bare Rh(111) slab, W atom (in Cl3W; bonded to 3 Cl, and to 4 Rh of the surface) of the adsorbed product of the step WCl4* → WCl3* + Cl* (earlier: WCl5 dissociates at its bond to Cl), adsorbed at an areal density of 1.01/nm²; RPBE ΔSCF on r2SCAN+rVV10 geometries (remark: not checked against measurements; the product may have lower forms; less sure for a transition metal in a compound); shift in W 4f7/2 core ionisation energy (binding energy plus adsorbate-free surface work function) relative to tungsten attached to 6 F in WF6 gas: -7.89 eV
porous low-k organosilicate glass (SiCOH) with two methyl groups per three Si atoms (simulated as Si27C18O45H54), reaction Si-CH3 + H2S → Si-SH + CH4 of one molecule with one Si-CH3 bond, one site picked for a low-lying product, d(Si–C) = 1.84 Å, attacked Si bound to 3 O + 1 C, leaving C to 3 H + 1 Si, ∠Si–C–X = 109°, 111°, 113°; r2SCAN+rVV10 (remark: this method missed its lab check on reaction energies; the glass is a bond-switching model); Gibbs energy of reaction ΔrG (25 °C, by-product as a free gas, all partial pressures 1 bar): -0.60 eV; Gibbs energy of reaction ΔrG (400 °C, by-product as a free gas, all partial pressures 1 bar): -0.52 eV; Gibbs energy of reaction ΔrG (900 °C, by-product as a free gas, all partial pressures 1 bar): -0.39 eV
β-Ga2O3 [C2/m], S on O's site, on the O site with 3 Ga neighbours at a mean 1.91 Å, net spin 0 μB at charge +2 and 1 μB at charge +1; HISS (remark: a lower electronic state was found; one charge is never the lowest (negative U); one vibration describes it poorly; such values missed their lab check); Huang–Rhys factor in charge state +2, starting from the geometry of charge state +1: 49; effective phonon frequency ħΩ for charge state +2 in the +2/+1 configuration coordinate diagram: 71 meV; effective phonon frequency ħΩ for charge state +1 in the +2/+1 configuration coordinate diagram: 37 meV
diamond-cubic germanium [Fd-3m], vacancy-arsenic pair (V_Ge–As_Ge), net magnetization 0 μB (q = -1), 1 μB (q = -2); DD-r2SCAN (remark: the spin is unsure; depends on the cell's size); ΔQ in the one-dimensional configuration coordinate diagram (-1/-2): 1.50 amu^½ Å; maximum displacement of any atom between the q = -1 and q = -2 geometries: 0.06 Å
anatase titanium(IV) oxide, substitutional zinc impurity at the titanium site, net magnetization 1 μB (q = -1), 0 μB (q = -2); HISS + one-dimensional multiphonon theory with HSE06 coupling (remark: one charge is never the lowest (negative U); the host also self-traps holes; near or past the s-wave limit, so it only shows fast capture; such values missed their lab check badly, and real capture can be far faster); direct non-radiative multiphonon capture cross-section for holes at 300 K, defect initially in charge state -2: 9.8e-14 cm²
rutile GeO2 [P42/mnm], Ga on Ge's site next to a vacancy of O, charge 0, spin 1/2, about Cs symmetry, nucleus: Ge with 5 O at 1.79 to 1.85 Å, 3.63 Å from the atom with the most spin; DD-PBE0 on HSE06 geometries (remark: this charge is never the stable one); ⁷³Ge quadrupolar coupling constant: -25.4 MHz; net unpaired spin inside the atomic Voronoi polyhedron: 0.063 electrons
F-covered bixbyite In2O3(111) with 3.4 F atoms per nm², ligand transfer F* + HI → I* + HF, which hands I to a top In atom (originally bonded to 3 O and 3 F), 1.78 nm² surface cell; RPBE//r2SCAN+rVV10 (remark: not checked against measurements; the reagent may bind far more strongly at the surface's O); binding energy of the reactant on the surface before reaction (negative if bound): 0.15 eV
diamond (carbon), tin-boron pair (Sn_C–B_C), ground-state configuration in each charge state; HSE06; defect level E(+1/0) − Ev, hydrostatic strain with ΔV/V₀ = -1.5%: 1.321 eV; defect level E(+1/0) − Ev, hydrostatic strain with ΔV/V₀ = +1.5%: 1.247 eV; ε(+1/0) − E_VBM at -2% (001) biaxial strain, lowest-energy orientation: 1.265 eV; ε(+1/0) − E_VBM at +2% (001) biaxial strain, lowest-energy orientation: 0.976 eV; ε(+1/0) − E_VBM for the lowest-energy orientation under [110] uniaxial stress at -1% strain: 1.289 eV; ε(+1/0) − E_VBM for the lowest-energy orientation under [110] uniaxial stress at +1% strain: 1.225 eV
hydroxylated hexagonal La2O3(0001) surface with 10.0 OH/nm², reaction O-Zr(NMe2)3* + H2O → O-Zr(NMe2)2(OH)* + HNMe2 (co-reactant's ligand exchange; following O-H* + Zr(NMe2)4 → O-Zr(NMe2)3* + HNMe2; the grafted Zr is bonded to one O and two OH of the surface), 1.20 nm² surface cell; RPBE//r2SCAN+rVV10 (remark: r2SCAN+rVV10 missed its lab check on barriers; a higher saddle may lie on the way; the saddle covers only a later part of the step; the saddle covers only part of the step); reverse barrier height with respect to the products in their adsorbed state: -0.02 eV
gas-phase dissociation W(CO)5(SMe2)⁻ (in loosely held pieces) → W(CO)4(SMe2)⁻ + CO; ωB97M-V//ωB97X-D3(BJ) (remark: not checked against measurements); dissociation energy D_0: 1.10 eV
NbN (niobium(III) nitride) [P-6m2], chlorine interstitial, Cl_N plus the kicked-out N atom, p_Cl2 = 1 bar, competing compounds not considered; r2SCAN (remark: not checked against measurements; the small cell strains the interstitial, raising its energy); log₁₀ ceq (dissolved Cl atoms per host atom, T = 100 °C): -114.0; log₁₀ ceq (dissolved Cl atoms per host atom, T = 400 °C): -65.3; log₁₀ ceq (dissolved Cl atoms per host atom, T = 800 °C): -42.6
Al–Br bond scission in adsorbed Al(N(CH3)2)Br on Al-terminated D023-ZrAl3(110), giving Al(N(CH3)2)* + Br*; rev-vdW-DF2 (remark: this method missed its lab check); reaction barrier measured from the adsorbed reactant: 0.52 eV
V_O defect in amorphous In-Ga-Zn oxide, In/Ga/Zn = 2/1/2, EF at the CBM, referenced to ½O2; HSE06 (remark: a learned potential made the glass; not checked against measurements); σ(E_f) at the most stable site across samples, q = +2: 0.20 eV
gas-phase silylation Cu(iPr-amd) + SiH2Cl2 → Cu(SiHCl2) + HiPr-amd, HiPr-amd: N,N'-diisopropylacetamidine, iPr-amd: N,N'-diisopropylacetamidinate; transition-state theory with Eckart tunneling on ωB97M-V//ωB97X-D3(BJ) (remark: not checked against measurements; overstated, as the saddle lies below the reactants; the pair may be trapped as a complex); log10 of the fraction of collisions leading to reaction at 100 °C (high-pressure limit): -3.3; log10 of the fraction of collisions leading to reaction at 200 °C (high-pressure limit): -3.9; log10 of the fraction of collisions leading to reaction at 300 °C (high-pressure limit): -4.3; log10 of the fraction of collisions leading to reaction at 400 °C (high-pressure limit): -4.5
gas-phase dissociation Ag(dmae)⁺ → Ag + dmae⁺ (rearranged), dmae: 2-dimethylaminoethoxo; ωB97M-V//ωB97X-D3(BJ) (remark: not checked against measurements; the ion is at best metastable); dissociation energy D_0: -0.18 eV
single Pt atom adsorbed at the B step edge (triangular microfacet) of Os(0001); transition-state theory on r2SCAN+rVV10 (remark: this method missed its lab check on barriers); per-path rate constant for hopping along the foot of the step at 25 °C: 0.18 s⁻¹; per-path rate constant for hopping along the foot of the step at 100 °C: 63 s⁻¹; per-path rate constant for hopping along the foot of the step at 250 °C: 50000 s⁻¹; per-path rate constant for hopping along the foot of the step at 400 °C: 2e+06 s⁻¹
VAl3 (vanadium trialuminide) [I4/mmm], D022 structure, shear on the (001) plane in the [010] direction, remaining stresses relaxed to zero; r2SCAN (remark: past the first instability in r2SCAN); minimum eigenvalue of the acoustic tensor at 24.5% shear strain: 2.7 GPa
monoclinic hafnium(IV) oxide, scandium-carbon pair (Sc_Hf–C_O), charge +2, spin 1/2, on the O site with 3 Hf at a mean 2.08 Å, about C1 symmetry, nucleus: Hf with 6 O at 2.07 to 2.20 Å and 1 C at 2.29 Å, 2.29 Å from the atom with the most spin; r2SCAN on HSE06 geometries (remark: the isotropic part lacks core polarization); ¹⁷⁷Hf isotropic hyperfine parameter a_iso: 35.1 MHz; ¹⁷⁷Hf dipolar HFC A_dip (A∥ = A_iso + 2A_dip): 11.3 MHz
wurtzite-type GaN with lithium substituted on 16.7% and tantalum on 16.7% of the cation sites, zero stress, single Ga32Li8Ta8N48 SQS, monodomain state; PBEsol (remark: the same calculation in r2SCAN+rVV10 missed its lab check; the gap is narrow, which makes responses unsure); d31: -3.3 pm/V; d15: -3.3 pm/V
bare Mo(110), band of the symmetric Mo-Si stretch of SiH bonded to four Mo (one mode per cell) at the reacting site after the step SiH3* → SiH2* + H* (earlier: SiH4 dissociates at its bond to H), 1.1 nm² cell; rev-vdW-DF2 (remark: such values missed their lab check in r2SCAN+rVV10; the product may have lower forms); harmonic wavenumber: 367 cm-1
perovskite SrTiO3 with 1 Ta for Ti and 1 N for O in 8 formula units, lowest arrangement found, stress-free, space group P1, pseudocubic axes a ≤ b ≤ c; r2SCAN+rVV10 (remark: this method missed its lab check; the cell is polar, so this may be a frozen ferroelectric's response; omits the quantum motion that keeps real SrTiO3 non-polar); Δε_soft/ε_ion along c: 0.20
gaseous Co(CF3)(CO)3, name: tricarbonyl(trifluoromethyl)cobalt; binary-encounter-Bethe (BEB) theory on Hartree-Fock orbitals with an ωB97M-V threshold (remark: not checked against measurements; its ionization threshold is unsure; a ground state's spin is unsure); total EI cross section (70 eV): 13.5 Å²; total EI cross section (100 eV): 14.6 Å²; total EI cross section (200 eV): 13.5 Å²; total EI cross section (500 eV): 9.09 Å²; total EI cross section (1000 eV): 5.85 Å²
sphalerite-type cadmium(II) telluride, vacancy-vacancy pair (V_Te–V_Te), ground-state configuration in each charge state; HSE06 (remark: not checked against measurements); hydrostatic strain-induced shift in formation energy for charge state q = 0 at ΔV/V = -1.5%: -137 meV; hydrostatic strain-induced shift in formation energy for charge state q = 0 at ΔV/V = +1.5%: 95 meV; ΔEf at -2% biaxial strain in the (001) plane, lowest-energy defect orientation, q = 0: -227 meV; ΔEf at +2% biaxial strain in the (001) plane, lowest-energy defect orientation, q = 0: 31 meV; E_form(ε = -1%) − E_form(ε = 0), uniaxial σ ∥ [110], q = 0, lowest-energy orientation: -76 meV; E_form(ε = +1%) − E_form(ε = 0), uniaxial σ ∥ [110], q = 0, lowest-energy orientation: 3 meV
adsorbate-free Ir(111) surface, ordered monolayer of the carboxylic acid C3H6O2 (R-COOH → RCOO* + ½ H2, R = ethyl); BEEF-vdW on rev-vdW-DF2 geometries (remark: not checked against measurements; a thicker slab probably binds a little more strongly; a small difference, which magnifies errors); energy change per molecule added on taking the packing density from 3.93 to 4.49 per nm² (negative if energy is released): -0.7 eV; energy change per molecule added on taking the packing density from 4.49 to 5.24 per nm² (negative if energy is released): -0.2 eV
HfO2:Mg,W (6.25 and 6.25 cat%, respectively) in the monoclinic P21/c phase, stress-free, Hf28Mg2W2O64 SQS supercell, one configuration; r2SCAN (remark: not checked against measurements); ⟨ε∞⟩: 4.64
bare TiN(100), surface Ti atom (bonded to H and 5 N; 0.1 Å below the adsorbate-free surface's top heavy atom; one of 2 alike) beside intact adsorbed SiH3Cl, coverage 0.86 per nm²; r2SCAN on r2SCAN+rVV10 geometries (remark: at best metastable, as a reacted form is lower); Bader atomic charge q(Ti) in the electronic ground state: 1.79 e; QTAIM charge of Ti in the presence of the core hole, including the hole's charge: 1.42 e
zircon-type hafnium(IV) silicate, silicon-silicon pair (Si_Hf–Si_Hf), charge +3, C1 symmetry, local vibrational mode: the highest of 4 found about its light atoms, in a phonon gap; r2SCAN (remark: further local modes may be missing); fractional contribution to the kinetic energy of the mode from one oxygen atom located 1.61 Å from the defect silicon: 0.04; fractional contribution to the kinetic energy of the mode from one oxygen atom located 1.68 Å from the defect silicon: 0.03; kinetic energy distribution (KED) fraction for the more weakly contributing of 2 O atoms located 1.60 Å from the defect Si: 0.03; squared amplitude of the normalized mass-weighted eigenvector on a nearby Si atom (smaller value of 2 such atoms): 0.03
the reactant complex of the gas-phase reaction Zr(N(CH3)2)4 + C6H5OH → Zr(OC6H5)(N(CH3)2)3 + HN(CH3)2, singlet; second reactant: a molecular model of a phenolic hydroxyl; surface modeled: an oxidised carbon mask, or a resist; r2SCAN-D4//ωB97X-D3(BJ) (remark: not checked against measurements); enthalpy change from the free reactants at 298 K: -46.0 kJ/mol
gas-phase dissociative electron attachment e⁻ + CrCp(OH) → CrCp⁻ + OH; B2GP-PLYP-D3(BJ)//ωB97X-D3(BJ) (remark: not checked against measurements); thermodynamic threshold energy at 0 K: 3.55 eV
Ta2N (tantalum heminitride) [P-31m], one P atom captured by the N monovacancy, energetically preferred site on the N sublattice; r2SCAN (remark: not checked against measurements; the lowest interstitial has a host atom off its site, which may take a high barrier to reach; in the undisturbed crystal it would dissolve less, bind to vacancies more strongly and perhaps move faster); log₁₀ cv for 50% P trapping at 100 °C (cv in vacancies per host atom): -31.6; log₁₀ cv for 50% P trapping at 400 °C (cv in vacancies per host atom): -17.5; log₁₀ cv for 50% P trapping at 800 °C (cv in vacancies per host atom): -10.9
fragmentation of surface-bound Al(N(CH3)2)Cl into AlCl and N(CH3)2 adsorbates on the aluminum-terminated (10-11) facet of Ni2Al3; harmonic transition-state theory on r2SCAN+rVV10//rev-vdW-DF2 (remark: the same calculation in rev-vdW-DF2 missed its lab check on barriers); log10 of the rate constant of the forward reaction in s⁻¹ at 200 °C: 3.6; log10 of the rate constant of the forward reaction in s⁻¹ at 300 °C: 5.3; log10 of the rate constant of the forward reaction in s⁻¹ at 400 °C: 6.4; log10 of the reverse rate constant in s⁻¹ at 300 °C, per site at unit coverages: 4.1
non-crystalline In–Ga–Zn oxide with [In]:[Ga]:[Zn] = 5:1:3, H atom (neighbours Ga at 1.61 Å (which has 4 O), Zn at 1.78 Å (3 O); nearest O at 2.26 and 2.57 Å) at an O vacancy with one H 3.8 Å away (charge -1; as H on metal; the missing O was bonded to 1 Ga and 2 Zn; the metals nearest to the vacant site are In at 1.6 Å, In at 1.8 Å, Zn at 1.9 Å, Zn at 3.5 Å and In at 3.6 Å); LAK on r2SCAN geometries (remark: such values missed their lab check, which had only other elements; a learned potential made the glass; it may ionize in a larger cell; metals trap two of the electrons, and in HSE06 such forms are almost never as stable as charge +1); ²H quadrupole coupling constant C_Q: 0.083 MHz; asymmetry parameter η of the electric field gradient tensor: 0.25